Computed values

LAK on r2SCAN geometries predicts that an O atom (bonded to 2 In, 1 Ga and 1 Zn; 2.58 Å from the defect) at interstitial H (charge -1; as H on metal; nearest metals In at 1.8 Å, In at 1.9 Å, Zn at 2.8 Å, Zn at 3.0 Å and Zn at 3.3 Å) in amorphous InGaZnO4 of low density (5.24 g/cm³) (remark: such values missed their lab check; a learned potential made the glass; usually not the lowest form at this charge; includes a lasting rearrangement of the glass) has a C_Q(¹⁷O) of 1.12 MHz.